Simulation summary

monoclinic hafnium dioxide, Ca–Zr complex (Ca_Hf–Zr_Hf) by hybrid DFT (HSE06) -> net spin moment (charge -2) 0 μB
Zn3Te2Se [Cc], Zn vacancy, site 4a at 0 0.08 0 by r2SCAN+rVV10 with HSE06 band edges (remark: further charges may be stable) -> transition level above valence band (+2/-1) 0.08 eV, transition level below conduction band (+2/-1) 2.15 eV, transition level above valence band (-1/-2) 0.22 eV, transition level below conduction band (-1/-2) 2.01 eV